compound; system; method; remark; result
near-interface trivalent silicon (two Si back bonds, one O back bond), HfO2 on Si(001); 0.6 Å into the Si from interface 2, the lower (001) face of Si against HfO2, total charge -1, reaction: Si-H + H in a bond of the channel → bare Si + H2; HISS; "one path at one site in one model; the bonds that change differ from those named; an end point may not be fully relaxed; the reactants have a lower arrangement; the same calculation in HSE06 missed its lab check"; energy of the initial state relative to the neutral dangling bond alone, H2 in the gas and an electron at the conduction edge of Si -0.18 eV
threefold-coordinated Si atom with one dangling bond and three Si neighbours, near the interface between Al2O3 and Si(001); 0.9 Å into the Si from interface 1, the upper (001) face of Si against Al2O3, total charge -1, reaction: Si-H + H in a bond of the channel → bare Si + H2; hybrid DFT (HSE06); "one path at one site in one model; the bonds that change differ from those named; this method missed its lab check"; "energy of the initial state relative to the neutral dangling bond alone, H2 in the gas and an electron at the conduction edge of Si -0.83 eV; energy of the transition state relative to the neutral dangling bond alone, H2 in the gas and an electron at the conduction edge of Si 1.23 eV"